First-principles data

Ga8Hg14CuAg8GdS32 (space group P-4, tetragonal) | r²SCAN (remark: the magnetic order is undecided) | maximum local magnetic moment: 6.97 Bohr magnetons | net magnetization: 0.05 T | ferromagnetic stabilization energy relative to the lowest competing magnetic order: 0.0 meV per magnetic atom
MnP-type CoP | r²SCAN | maximum local magnetic moment: 0.31 Bohr magnetons | net magnetization: 0.15 T | absolute DOS spin polarization at EF: 53 % | ferromagnetic stabilization energy relative to the lowest competing magnetic order: 7 meV per magnetic atom
PtScY2C (space group Cmcm, orthorhombic) | r²SCAN (remark: the magnetic order is undecided) | maximum local magnetic moment: 0.08 Bohr magnetons | net magnetization: 0.05 T | absolute DOS spin polarization at EF: 7 %
Ga2Ni12CoSb (space group P4/mmm, tetragonal) | r²SCAN (remark: the magnetic order is undecided) | maximum local magnetic moment: 2.12 Bohr magnetons | net magnetization: 0.00 T | absolute DOS spin polarization at EF: 0.00 % | ferromagnetic stabilization energy relative to the lowest competing magnetic order: -1 meV per magnetic atom
CuScGaO4 (space group P2/m) | r²SCAN | maximum local magnetic moment: 0.66 Bohr magnetons | net magnetization: 0.00 T | ferromagnetic stabilization energy relative to the lowest competing magnetic order: -9 meV per magnetic atom
Co2FeSi3 (space group P212121, orthorhombic) | r²SCAN (remark: the magnetic order is undecided) | maximum local magnetic moment: 0.93 Bohr magnetons | net magnetization: 0.36 T | absolute DOS spin polarization at EF: 97 % | ferromagnetic stabilization energy relative to the lowest competing magnetic order: 1 meV per magnetic atom
Al3Y6O (space group Cmc21, orthorhombic) | r²SCAN | maximum local magnetic moment: 0.07 Bohr magnetons | net magnetization: 0.03 T | absolute DOS spin polarization at EF: 9 %
Co5Ga2Ge2 (space group R-3m) | r²SCAN | maximum local magnetic moment: 2.14 Bohr magnetons | net magnetization: 0.00 T | absolute DOS spin polarization at EF: 0.00 % | ferromagnetic stabilization energy relative to the lowest competing magnetic order: -5.8 meV per magnetic atom
Ti2AsTe (space group P-6m2, hexagonal) | r²SCAN (remark: the magnetic order is undecided) | maximum local magnetic moment: 0.65 Bohr magnetons | net magnetization: 0.00 T | absolute DOS spin polarization at EF: 0.00 %
TiNb6Se13 (space group Pm) | r2SCAN+rVV10 (remark: the magnetic order is undecided) | maximum local magnetic moment: 0.71 Bohr magnetons | net magnetization: 0.07 T | absolute DOS spin polarization at EF: 2 % | ferromagnetic stabilization energy relative to the lowest competing magnetic order: 0.0 meV per magnetic atom
PtCo3CsO8 (space group P63/mmc, hexagonal) | r²SCAN | maximum local magnetic moment: 0.87 Bohr magnetons | net magnetization: 0.00 T | absolute DOS spin polarization at EF: 99 % | ferromagnetic stabilization energy relative to the lowest competing magnetic order: -34 meV per magnetic atom
Pb2Fe4W (space group Ibam, orthorhombic) | r²SCAN | maximum local magnetic moment: 2.92 Bohr magnetons | net magnetization: 0.00 T | absolute DOS spin polarization at EF: 0.00 % | ferromagnetic stabilization energy relative to the lowest competing magnetic order: -38 meV per magnetic atom
Sr14NaB5N15 (space group P4/m, tetragonal) | r²SCAN (remark: the magnetic order is undecided) | maximum local magnetic moment: 0.21 Bohr magnetons | net magnetization: 0.02 T | absolute DOS spin polarization at EF: 98 % | ferromagnetic stabilization energy relative to the lowest competing magnetic order: 0.0 meV per magnetic atom
Sn2Pb3Nb3Ti6K (space group I4mm, tetragonal) | r2SCAN+rVV10 (remark: the magnetic order is undecided) | maximum local magnetic moment: 1.07 Bohr magnetons | net magnetization: 0.05 T | absolute DOS spin polarization at EF: 20 % | ferromagnetic stabilization energy relative to the lowest competing magnetic order: -1 meV per magnetic atom
Ni5Zn3GaAs (space group P4mm) | r2SCAN+rVV10 (remark: the magnetic order is undecided) | maximum local magnetic moment: 0.17 Bohr magnetons | net magnetization: 0.03 T | absolute DOS spin polarization at EF: 8 % | ferromagnetic stabilization energy relative to the lowest competing magnetic order: 0.0 meV per magnetic atom
Ni7Pt4Te (space group I4/mmm) | r²SCAN (remark: the magnetic order is undecided) | maximum local magnetic moment: 0.99 Bohr magnetons | net magnetization: 0.45 T | absolute DOS spin polarization at EF: 61 % | ferromagnetic stabilization energy relative to the lowest competing magnetic order: 0.0 meV per magnetic atom